First-principles data

tetragonal SrMg4 (space group No. 87), (100) surface, 10.8 Å film / GGA-PBEsol (remark: doubtful: the cells may differ in a second way, such as a distortion that only some of them made, so their differences needn't come from the stated change) / DOS within ~0.2 eV of EF: 0.647 states/eV per atom
Au (space group R-3m), (0001) surface, 21.4 Å film / r²SCAN / mean nearest-neighbour distance: 2.890 Å / film thickness t from the outermost nuclear positions: 19.36 Å / minimum atomic pair distance r_min: 2.890 Å